Crystal, Case, Method, Remark, Energy referenced to the AbbA BaaB stacking configuration [meV per unit cell], Vertical distance between the nearest atomic planes of adjacent layers [angstrom]
bilayer of GaSe-type In2SSe (Se-In-In-S from the bottom) on GaSe-type In2SSe (S-In-In-Se from the bottom) midway between AbbA BaaB and AbbA CbbC stacking, "sites lettered from the bottom, anions in capitals", DFT (LDA), not checked against measurements, 17.26, 3.052